Simulation summary

## tetragonal neodymium oxyhydride (NdHO) (P4/nmm, No. 129), for T = 300 K
r2SCAN meta-GGA results
cutoff frequency for 50% of the phonon heat transport: 59 cm-1
cutoff frequency for 90% of the phonon heat transport: 130 cm-1